HSE predicts that a Ga dangling bond with three N back-bonds plus an added F atom near the interface between Si3N4 and GaN(1-100) (depth in GaN = 0.6 Å, relative to interface 1) (remark: one site in one model; shallow levels aren't counted; a lower structure may be missing; the passivant also bonds to other atoms; the carrier is trapped on other atoms nearby) has a stable defect charge at EF − EV = 0, with EV that of GaN of 2 e and a stable charge state at the CBM of GaN of 0.00 e.